DFT results

Task: estimate the HSE06 result for Cd on Ga's site next to Mn on Ga's site in wurtzite GaN (space group P63mc) (charge -1, spin 2, about Cs symmetry, nucleus: Ga with 4 N at 1.92 to 1.96 Å, 3.2 Å from the atom with the most spin, mean of 2 alike) (remark: the isotropic part lacks core polarization).
Answer: gallium-69 hyperfine parameter along the principal axis of weakest coupling 11.4 MHz, ⁶⁹Ga principal hyperfine coupling constant (second largest in magnitude) 12.4 MHz and ⁶⁹Ga principal hyperfine coupling constant (largest in magnitude) 14.6 MHz